DFT results

r2SCAN+rVV10 predicts that the yttrium aluminum sulfide YAlS3 (Ama2, no. 40) has a V/N of 25.3 A^3/atom.